DFT results

crystal, case, theory, normal stress at 0% strain [GPa], normal stress at 3% strain [GPa], normal stress at 6% strain [GPa], normal stress at 9% strain [GPa], normal stress at 12% strain [GPa], normal stress at 15% strain [GPa]
substitutional Zn at the Σ5(310)[001] symmetric tilt grain boundary in fcc Cu, "areal density of 1 Zn per 0.20 nm² of interface, extension normal to the interface at 0 K, in-plane cell vectors frozen, 40-site bicrystal, minimum width 3.6 Å, interfaces 12 Å apart, strain relative to the Zn-free bicrystal length, tensile stress positive", r2SCAN, -0.6, 4.7, 8.8, 12.5, 15.4, 16.7